Simulation summary

crystal  space group  case  lab value  theory  remark  result
HfO₂  Pca2₁  -  HfO2 (phase not stated): band gap 6.0 eV (gate dielectric)  HSE06@PBE  -  theoretical max. energy gap near EF 6.295 eV; theoretical gap between the highest occupied and lowest unoccupied levels 6.295 eV
SnMgO2  Aem2  sheet, 2 layers  -  LDA  doubtful: the cell isn't fully relaxed  directionally averaged hole effective mass (harmonic mean) 0.938 m_e
ordered Sc₀.₅In₀.₅N(110)  P4/mmm  4.6 Å slab  -  r2SCAN  -  surface energy σ 1.08 J/m^2
D022 ZrAl₃(100)  -  7.9 Å slab  -  r2SCAN  -  electronic density of states near the Fermi level (within about 0.2 eV) 0.619 states/eV per atom
LaNi₂P₂  I4/mmm  Co_Ni center, 1 in every 10 substituted  -  PBE  -  a 4.003 Å; c 9.686 Å; average distance from the dopant site to its 4 nearest neighbors 2.276 Å; relative change in mean atomic volume -0.023 %
GaSe  -  Br_Se center in a sheet, 1 in every 18 substituted  -  r2SCAN  doubtful  total spin moment per cell 0.500 μB; highest spin magnetic moment among all atomic sites 0.016 μB
ordered In₀.₅Ga₀.₅As₀.₅Sb₀.₅(112̄0)  R3m  8.8 Å slab  -  PBE  -  ionization potential 4.75 eV
1T-TiSe₂  -  atomically thin sheet, number of layers: 2  -  PBE+rVV10L  -  electronic density of states near the Fermi level (within about 0.2 eV) 0.271 states/eV per atom